Calculations on a Bi-on-Ag substitution in chalcopyrite silver aluminium sulfide (1 in 8) with r²SCAN yield a calculated largest energy gap near the Fermi level of 1.230 eV and a calculated E_LUMO − E_HOMO of 0.778 eV. When undoped AgAlS2 (chalcopyrite, I-42d) is measured, the band gap is 3.13 eV. Calculations on trigonal RbAg3CdC6N6 (P312) with DD-RSH-CAM yield a calculated largest energy gap near the Fermi level of 5.775 eV and a calculated E_LUMO − E_HOMO of 5.775 eV.